Computed values

Na2LiWO3Cl3 in R3 was studied in PBEsol (remark: doubtful), where its harmonic average of the effective mass of holes over crystal directions equals 1.129 mₑ.
Sr<sub>2</sub>SH<sub>2</sub> in I4/mmm was studied in r2SCAN, where its ΔE<sub>f</sub> equals -1.3 eV atom⁻¹.
Within CAM-B3LYP, Rb<sub>2</sub>KHoF<sub>6</sub> in I4/m is found to have a maximum local spin moment of 3.927 μB.
Ba<sub>4</sub>Hg<sub>2</sub>AsP<sub>3</sub> in P1 (Cm ordered phase, 44% dissimilar pairs) was studied in LDA (remark: doubtful: the gap is so narrow that the bands may be crossed or inverted), where its computed energy band gap equals 0.1 eV.
Within r2SCAN, AuCuFe<sub>2</sub>O<sub>4</sub> in P-6m2 (-1.2% (0001) biaxial strain) is found to have a V/N of 12 A^3/atom.
Within MN15-L, BaMgIn<sub>3</sub> in I-4m2 (P = 2 GPa) is found to have an electronic density of states near the Fermi level (within about 0.2 eV) of 0.321 states/eV per atom.
Within MACE-MPA-0+D3(BJ) (machine-learned potential), As4SO7 in P-1 is found to have a lowest optical-branch frequency at the BZ center (negative for an imaginary mode) of 41.94 cm⁻¹.
Within r2SCAN+D3(BJ), AlBr<sub>2</sub>I in C2/m (remark: doubtful) is found to have a harmonic average of the effective mass of holes over crystal directions of 1.556 mₑ.
Within LDA, Li<sub>4</sub>PtO<sub>4</sub> in I4/m (remark: doubtful: it relaxed to a cell whose proportions differ from the given one's by over 8%) is found to have an electronic density of states near the Fermi level (within about 0.2 eV) of 0.757 states/eV per atom.
Y8ON in C2 (-1.5% biaxial strain in the (010) plane) was studied in PBEsol, where its V/N equals 27 A^3/atom.
Within HSE12s, C<sub>10</sub>H<sub>24</sub>Cu<sub>2</sub>N<sub>4</sub>O<sub>8</sub> in P-1 (P = 8 GPa) (remark: not the ground state) is found to have a computed energy band gap of 4.1 eV.
Sr<sub>4</sub>Au<sub>3</sub>Sb in I4/mmm (+1% (001) biaxial strain) was studied in rev-vdW-DF2, where its electronic density of states near the Fermi level (within about 0.2 eV) equals 0.557 states/eV per atom.
NbRhPtPd in P4mm was studied in r2SCAN+rVV10, where its electronic density of states near the Fermi level (within about 0.4 eV) equals 0.829 states/eV per atom.
Within r2SCAN+D3(BJ), TaWMoS<sub>6</sub> in Cm (under biaxial strain of +2% in the (001) plane, other dimensions fixed) is found to have an average nearest-neighbour interatomic distance of 2.418 Å, a distance from tantalum to the closest atom in its first coordination shell of 2.451 Å and a d<sub>max</sub> from Ta to its first coordination shell of 2.459 Å.
Lu4FeMg3 in P4/mmm was studied in r2SCAN, where its computed energy band gap equals 0.0 eV.
Mg<sub>3</sub>Hg<sub>3</sub>Se<sub>5</sub>Te in C2/m was studied in BLYP, where its electronic density of states near the Fermi level (within about 0.4 eV) equals 0.226 states/eV per atom.